Relaxed structures from a DFT study of the etch step *GaF2 + HF(g) → *GaF2-F + H (on 1 As), where F is shared with Ga (HF splitting its H-F bond; once the site has reacted with 2 HF) on bare GaAs(110)

They can include metastable forms, forms that only their symmetry keeps from distorting, and reference structures, such as a clean host or a free molecule. Many lattices were held, and may come from another functional. Learned potentials proposed many of the starting structures, and made any amorphous part.

A slab (30 As, 3 F, 30 Ga and 3 H atoms), relaxed in r2SCAN+rVV10 with the first 24 atoms held:
66
Lattice="11.9803 0 0 0 11.2952 0 0 0 25" pbc="T T F"
As 1.997 1.584 6
As 5.99 1.583 6.001
As 9.984 1.584 6
As 1.997 7.231 6
As 5.99 7.231 6
As 9.984 7.231 6
Ga 0 0.397 6.671
Ga 3.993 0.396 6.671
Ga 7.987 0.396 6.671
Ga 0 6.044 6.671
Ga 3.993 6.044 6.671
Ga 7.987 6.044 6.671
Ga 1.996 2.787 8.159
Ga 5.99 2.787 8.159
Ga 9.984 2.787 8.159
As 0 4.211 8.239
As 3.993 4.21 8.239
As 7.987 4.21 8.239
Ga 1.997 8.434 8.158
Ga 5.99 8.434 8.159
Ga 9.984 8.434 8.158
As 0 9.858 8.238
As 3.993 9.858 8.238
As 7.987 9.858 8.238
Ga 7.983 0.009 10.234
Ga 11.979 0.014 10.226
As 2.023 1.411 10.202
As 5.96 1.41 10.21
As 9.981 1.435 10.242
Ga 0.004 5.646 10.238
Ga 7.982 5.636 10.249
Ga 4.01 5.669 10.224
As 2.003 7.084 10.234
As 9.982 7.062 10.219
As 6 7.104 10.257
Ga 3.992 11.199 10.313
Ga 5.968 2.839 12.201
Ga 2.022 2.851 12.178
As 0.018 9.821 12.163
As 7.967 9.811 12.194
Ga 10 2.738 12.345
As 8.004 4.194 12.266
As 11.971 4.21 12.251
As 3.991 4.285 12.272
Ga 9.988 8.416 12.272
Ga 2.119 8.516 12.252
Ga 5.841 8.517 12.313
As 3.978 10.078 12.447
Ga 8.169 0.255 13.811
Ga 7.945 6.073 13.797
Ga 11.951 6.074 13.793
Ga 11.911 0.123 13.944
Ga 4 6.138 13.871
As 6.054 1.389 14.223
As 1.96 1.45 14.2
As 1.947 7.29 14.429
As 5.997 7.307 14.497
As 9.956 7.255 14.455
As 10.039 1.529 14.553
Ga 3.973 0.491 15.229
H 1.515 2.462 15.235
H 6.473 2.41 15.258
H 1.094 9.264 15.331
F 0.491 9.989 15.55
F 3.804 10.054 15.597
F 4.052 1.398 16.763

A slab (30 As, 3 F, 30 Ga and 3 H atoms), relaxed in r2SCAN+rVV10 with the first 24 atoms held:
66
Lattice="11.9803 0 0 0 11.2952 0 0 0 25" pbc="T T F"
As 1.997 1.584 6
As 5.99 1.583 6.001
As 9.984 1.584 6
As 1.997 7.231 6
As 5.99 7.231 6
As 9.984 7.231 6
Ga 0 0.397 6.671
Ga 3.993 0.396 6.671
Ga 7.987 0.396 6.671
Ga 0 6.044 6.671
Ga 3.993 6.044 6.671
Ga 7.987 6.044 6.671
Ga 1.996 2.787 8.159
Ga 5.99 2.787 8.159
Ga 9.984 2.787 8.159
As 0 4.211 8.239
As 3.993 4.21 8.239
As 7.987 4.21 8.239
Ga 1.997 8.434 8.158
Ga 5.99 8.434 8.159
Ga 9.984 8.434 8.158
As 0 9.858 8.238
As 3.993 9.858 8.238
As 7.987 9.858 8.238
Ga 11.974 0.005 10.24
As 2.017 1.41 10.212
As 5.973 1.394 10.199
As 9.98 1.433 10.233
Ga 7.98 5.645 10.24
Ga 4.01 5.672 10.215
Ga 11.977 5.652 10.231
As 2.001 7.08 10.224
As 9.979 7.07 10.228
Ga 7.994 11.288 10.244
As 5.997 7.106 10.258
Ga 3.992 11.202 10.317
Ga 2.01 2.781 12.244
Ga 5.993 2.815 12.183
As 3.996 4.221 12.221
As 8.004 4.208 12.243
As 11.967 4.185 12.227
Ga 2.095 8.613 12.153
As 7.973 9.815 12.228
As 0 9.885 12.207
Ga 9.979 2.722 12.337
Ga 10.019 8.436 12.276
Ga 5.842 8.523 12.307
As 3.987 10.09 12.465
Ga 8.161 0.294 13.829
Ga 4.183 5.987 13.844
Ga 11.784 5.981 13.811
Ga 7.961 6.062 13.797
As 1.992 7.032 14.11
Ga 11.834 0.001 14.191
As 6.049 1.432 14.229
As 1.902 1.409 14.272
As 10.012 1.592 14.53
As 6.023 7.31 14.52
As 9.931 7.292 14.504
H 6.516 2.486 15.209
Ga 3.966 0.624 15.319
H 1.505 2.487 15.259
H 1.989 7.978 15.283
F 11.947 10.082 15.505
F 4.021 10.184 15.683
F 4.08 1.61 16.8

A slab (30 As, 3 F, 30 Ga and 3 H atoms), relaxed in r2SCAN+rVV10 with the first 24 atoms held:
66
Lattice="11.9803 0 0 0 11.2952 0 0 0 25" pbc="T T F"
As 1.997 1.584 6
As 5.99 1.583 6.001
As 9.984 1.584 6
As 1.997 7.231 6
As 5.99 7.231 6
As 9.984 7.231 6
Ga 0 0.397 6.671
Ga 3.993 0.396 6.671
Ga 7.987 0.396 6.671
Ga 0 6.044 6.671
Ga 3.993 6.044 6.671
Ga 7.987 6.044 6.671
Ga 1.996 2.787 8.159
Ga 5.99 2.787 8.159
Ga 9.984 2.787 8.159
As 0 4.211 8.239
As 3.993 4.21 8.239
As 7.987 4.21 8.239
Ga 1.997 8.434 8.158
Ga 5.99 8.434 8.159
Ga 9.984 8.434 8.158
As 0 9.858 8.238
As 3.993 9.858 8.238
As 7.987 9.858 8.238
Ga 7.983 0.008 10.234
Ga 11.979 0.013 10.229
As 2.023 1.41 10.203
As 5.959 1.409 10.21
As 9.981 1.435 10.243
Ga 0.002 5.645 10.237
Ga 7.976 5.637 10.248
Ga 4.005 5.668 10.226
As 2 7.086 10.237
As 9.979 7.061 10.221
As 5.995 7.103 10.256
Ga 3.991 11.198 10.308
Ga 5.966 2.831 12.204
Ga 2.023 2.853 12.178
As 0.019 9.824 12.169
As 7.969 9.809 12.192
Ga 9.995 2.742 12.342
As 7.998 4.194 12.268
As 11.97 4.209 12.25
As 3.994 4.284 12.275
Ga 9.99 8.415 12.275
Ga 2.119 8.516 12.259
Ga 5.843 8.517 12.312
As 3.979 10.077 12.439
Ga 8.169 0.252 13.809
Ga 7.944 6.073 13.798
Ga 11.955 6.074 13.791
Ga 11.91 0.134 13.944
Ga 4.002 6.137 13.87
As 6.047 1.371 14.224
As 1.964 1.454 14.201
As 1.95 7.285 14.432
As 5.996 7.31 14.496
As 9.958 7.25 14.456
As 10.033 1.535 14.552
Ga 3.963 0.434 15.198
H 1.534 2.461 15.246
H 6.452 2.385 15.273
H 1.142 9.292 15.347
F 3.731 9.992 15.524
F 0.518 9.999 15.558
F 4.065 1.255 16.779

A slab (30 As, 3 F, 30 Ga and 3 H atoms), relaxed in r2SCAN+rVV10 with the first 24 atoms held:
66
Lattice="11.9803 0 0 0 11.2952 0 0 0 25" pbc="T T F"
As 1.997 1.584 6
As 5.99 1.583 6.001
As 9.984 1.584 6
As 1.997 7.231 6
As 5.99 7.231 6
As 9.984 7.231 6
Ga 0 0.397 6.671
Ga 3.993 0.396 6.671
Ga 7.987 0.396 6.671
Ga 0 6.044 6.671
Ga 3.993 6.044 6.671
Ga 7.987 6.044 6.671
Ga 1.996 2.787 8.159
Ga 5.99 2.787 8.159
Ga 9.984 2.787 8.159
As 0 4.211 8.239
As 3.993 4.21 8.239
As 7.987 4.21 8.239
Ga 1.997 8.434 8.158
Ga 5.99 8.434 8.159
Ga 9.984 8.434 8.158
As 0 9.858 8.238
As 3.993 9.858 8.238
As 7.987 9.858 8.238
Ga -0.001 0.007 10.235
Ga 7.979 0.01 10.228
As 2.018 1.409 10.209
As 5.955 1.4 10.206
As 9.982 1.434 10.235
Ga 7.96 5.647 10.235
Ga 0.022 5.651 10.235
Ga 3.998 5.662 10.233
As 9.983 7.048 10.202
As 2.004 7.105 10.258
As 5.983 7.106 10.256
Ga 3.986 11.189 10.317
Ga 2.016 2.849 12.188
Ga 5.978 2.785 12.221
As 7.979 4.195 12.237
Ga 9.963 8.429 12.218
As 0.013 9.818 12.204
As 7.958 9.826 12.166
Ga 9.984 2.78 12.304
As 4.009 4.245 12.27
As 11.967 4.234 12.255
Ga 2.135 8.517 12.318
Ga 5.847 8.514 12.317
As 3.992 10.085 12.461
Ga 11.837 0.295 13.796
Ga 0.038 6.102 13.805
Ga 7.886 6.058 13.766
Ga 8.2 0.121 13.94
Ga 3.972 6.093 13.858
As 1.959 1.427 14.22
As 6.092 1.353 14.259
As 9.924 7.222 14.377
As 9.993 1.616 14.508
As 1.988 7.305 14.504
As 5.965 7.288 14.493
H 1.509 2.451 15.24
H 9.062 9.08 15.244
Ga 4.01 0.506 15.262
H 6.509 2.392 15.279
F 8.584 9.895 15.5
F 3.951 10.072 15.641
F 3.97 1.474 16.761

A slab (30 As, 3 F, 30 Ga and 3 H atoms), relaxed in r2SCAN+rVV10 with the first 24 atoms held:
66
Lattice="11.9803 0 0 0 11.2952 0 0 0 25" pbc="T T F"
As 1.997 1.584 6
As 5.99 1.583 6.001
As 9.984 1.584 6
As 1.997 7.231 6
As 5.99 7.231 6
As 9.984 7.231 6
Ga 0 0.397 6.671
Ga 3.993 0.396 6.671
Ga 7.987 0.396 6.671
Ga 0 6.044 6.671
Ga 3.993 6.044 6.671
Ga 7.987 6.044 6.671
Ga 1.996 2.787 8.159
Ga 5.99 2.787 8.159
Ga 9.984 2.787 8.159
As 0 4.211 8.239
As 3.993 4.21 8.239
As 7.987 4.21 8.239
Ga 1.997 8.434 8.158
Ga 5.99 8.434 8.159
Ga 9.984 8.434 8.158
As 0 9.858 8.238
As 3.993 9.858 8.238
As 7.987 9.858 8.238
As 1.997 1.407 10.213
As 5.982 1.404 10.201
As 9.982 1.419 10.23
Ga 11.977 5.641 10.238
Ga 3.988 5.69 10.211
Ga 7.999 5.662 10.226
As 1.979 7.095 10.242
As 5.999 7.101 10.245
As 9.991 7.087 10.23
Ga 7.994 11.281 10.242
Ga 3.983 11.257 10.29
Ga 11.972 11.275 10.253
Ga 6.003 2.883 12.145
Ga 2.028 2.846 12.192
As 8.023 4.228 12.211
As 11.967 4.184 12.23
As 4.002 4.261 12.203
As 7.987 9.841 12.241
As 11.974 9.879 12.248
Ga 9.981 2.74 12.313
Ga 1.976 8.419 12.343
Ga 10.004 8.427 12.31
As 3.966 9.861 12.321
Ga 5.956 8.429 12.351
Ga 8.111 0.353 13.822
Ga 11.961 6.021 13.797
Ga 3.991 6.068 13.811
Ga 7.978 6.053 13.797
Ga 11.826 0.145 14.116
As 2.009 1.37 14.148
As 5.945 1.397 14.069
Ga 3.947 11.132 14.432
As 9.975 1.642 14.531
As 1.967 7.184 14.49
As 5.993 7.227 14.512
As 9.98 7.228 14.474
H 6.171 2.34 15.23
H 1.932 2.309 15.332
F 0.111 10.328 15.596
H 1.46 10.124 15.709
F 2.456 10.052 15.722
F 4.94 10.424 15.734
